First-principles data

At the WC level, RhPt2Sn in P4/mmm, No. 123 (under uniaxial strain of +2.4% in the [110] direction, other dimensions fixed) shows a D(E) averaged from about 0.2 eV below to about 0.2 eV above E_F of 0.662 states/eV per atom and an average v_F of 2.853 10⁵ m/s.